Calculated properties

We ran r2SCANh, of the electrons alone, at long wavelengths on KNa2AgAu2Se3 (space group C2/m) and found that its birefringence is 0.541 and its refractive index is 2.118.

We ran r2SCAN, of the electrons alone, at long wavelengths on Cs3Li2ScCl2F6 (space group P-3m1) and found that its birefringence is 0.024 and its refractive index is 1.528.

When ClF$_{7}$H$_{16}$N$_{8}$Zn$_{8}$ (space group P1) is calculated with r2SCAN, of the electrons alone, at long wavelengths, the birefringence is 0.090 and the refractive index is 1.628.

We ran r2SCAN, of the electrons alone, at long wavelengths on W3MoSe8 (space group P-6m2) and found that its birefringence is 1.310 and its refractive index is 3.465.